First-principles data

- Sc2TiZn (space group P4/mmm): r2SCAN formation energy from the elements -0.14 eV/atom
- lanthanum fluoride sulfide (space group P6_3/mmc, No. 194): r2SCAN formation energy from the elements -3.46 eV/atom
- Pt4SiGe3 (space group Cm): r2SCAN formation energy from the elements -0.34 eV/atom
- In7AlP8 (space group F-43m, No. 216): PET-MAD-S 1.6+D3(BJ) (machine-learned potential) formation energy from the elements -0.39 eV/atom
- TiPdRhGa (space group I-4m2, No. 119): r2SCAN formation energy from the elements -0.82 eV/atom
- Ti2BP (space group P63/mmc): OFR2 formation energy from the elements -0.91 eV/atom
- AuRhCuZn (space group F-43m): PET-OMat-S (machine-learned potential) formation energy from the elements -0.18 eV/atom
- PdAuAgSn2 (space group P3m1): r2SCAN formation energy from the elements -0.11 eV/atom
- Cs3Rb3H3BrCl2 (space group Cm): vdW-DF3-opt1 formation energy from the elements -1.19 eV/atom
- Sn2CSi5 (space group Cmm2, No. 35): SCAN formation energy from the elements 0.38 eV/atom
- Mg3Hf5ZrN3 (space group Cm, No. 8): HSE06 formation energy from the elements -0.89 eV/atom
- Cu2GaBSe4 (space group I-4, No. 82): PBEsol formation energy from the elements -0.28 eV/atom
- Sr2PdPtAs2 (space group Pc, No. 7): rSCAN (remark: doubtful: it includes the strain energy of another functional's geometry) formation energy from the elements -1.11 eV/atom
- Ba2RhCu2 (space group R-3m, No. 166): PET-MAD-S 1.6 (machine-learned potential) formation energy from the elements -0.13 eV/atom
- Ti5NbN6 (space group P-3m1, No. 164): LDA (remark: doubtful: it includes the strain energy of another functional's geometry) formation energy from the elements -2.05 eV/atom
- SrAlPdGe2 (space group I-4m2, No. 119): r2SCAN formation energy from the elements -0.63 eV/atom